Simulation summary

According to r2SCAN+rVV10, polar o-HfO2 co-doped on the cation sublattice with Y (6.25%) and Ta (6.25%) (-2% biaxial strain relative to the polar phase's (001) plane, lowest-energy orientation for this phase, one Hf28Y2Ta2O64 SQS cell) has an effective number of nearest neighbors of Y of 6.8, a d_mean(Y), bond length of 2.254 Å, an effective number of nearest neighbors of Hf of 6.7, a d_mean(Hf), bond length of 2.130 Å, an effective number of nearest neighbors of Ta of 6.6 and a d_mean(Ta), bond length of 2.044 Å.

At the binary-encounter-Bethe (BEB) theory on Hartree-Fock orbitals with an ωB97M-V threshold level, gaseous La(NMe2)2(OH) (name: bis(dimethylamido)(hydroxo)lanthanum) (remark: not checked against measurements) shows a maximum total electron ionization cross section σ_max of 23.2 Å² and a peak position of the electron-impact ionization cross section of 76 eV.